Crystal, Symmetry, Case, Method, Remark, Result
indium gallium zinc oxide (InGaZnO4), P2/m, "N–Si defect pair (N_O–Si_Ga), Ga and Zn ordered in rows, charge +2, on the O site with 2 Ga at 1.90 Å and 2 Zn at 1.99 to 2.34 Å, atom: O with 1 N at 1.59 Å, 1 Si at 1.82 Å and 1 In at 2.24 Å, 1.6 Å from the defect", PBEsol ΔSCF on r2SCAN geometries, such values missed their lab check, O 1s BE shift referenced to the same crystallographic site in the pristine host 1.91 eV; O 1s core-level binding energy shift relative to the average over O sites in the perfect crystal 1.79 eV
"dried amorphous SiO2, with strained, exposed Si and 1.4 free OH per nm²", -, "reaction O-H* + PH3 → O-PH2* + H2, 1.45 nm² cell, gas at 10 Pa", transition-state theory on rev-vdW-DF2//r2SCAN+rVV10, this method missed its lab check on sticking probabilities; one patch of a glass that a learned potential made; other bonds change too; the slab has a lower form; with estimated vibrations, decadic logarithm of the rate coefficient in s⁻¹ for reaction out of the adsorbed state at 250 °C -17.4